First-principles data

Formula	Space group	Method	Remark	Mean atomic volume [A^3/atom]
CdAuSn	F-43m, no. 216	GGA-PBEsol	-	23.0
K4FeOsRu2O12	R3m, no. 160	GGA-PBEsol	doubtful	11.7
Zr3In4	P4/mbm, no. 127	r²SCAN	-	23.8
HfZrCoAs	P2_1/m, no. 11	PET-OMat-S (machine-learned potential)	-	17.5
MnCoPdAu6	Cm	MACE-MPA-0 (machine-learned potential)	-	16.8
Ca8Y	I4/mmm, no. 139	r²SCAN	-	41.8
CaZnSiGeN4	I-4	HSE	-	11.9
CuCd2InS4	I-42m	vdW-DF3-opt1	-	22.9